DFT results

In-Ga-Zn oxide (amorphous, 2:3:1 metal atomic ratio), Ga atom (with a share of the trapped electrons; neighbours O at 1.91, 1.92 and 1.93 Å; nearest metal Ga at 2.47 Å; 2.02 Å from the defect) at an O vacancy (charge 0; the missing O was bonded to 2 Ga and 1 Zn; nearest metals Ga at 0.9 Å, Ga at 2.0 Å, Zn at 2.2 Å, Zn at 2.9 Å and Ga at 3.2 Å) by HSE06 on r²SCAN geometries (remark: such values missed their lab check; a learned potential made the glass; includes a lasting rearrangement of the glass; the sign means little, as η is near 1) → ⁷¹Ga NMR quadrupolar coupling parameter C_Q 22.4 MHz, ηQ 0.98